DFT results

With HSE06-D3(BJ), we obtain for the band of the Si-O stretch of O bonded to Hf and Si (mixed with the antisymmetric Hf-O stretch of O bonded to Hf and Si; the lower in wavenumber of 2 such; one mode per cell) at the reacting site after the step (O)2HfCl2* + H2O → (O)2HfCl(OH)* + HCl (earlier: HfCl4 binds at O-H and loses Cl as HCl, then the grafted group loses Cl as HCl to another O-H) on OH-terminated amorphous SiO2 (4.1 OH nm⁻²) (1.5 nm² cell) (remark: such values missed their lab check in r2SCAN+rVV10; one small patch, and a learned potential made the glass; the product may have lower forms) a harmonic frequency of 1035 1/cm.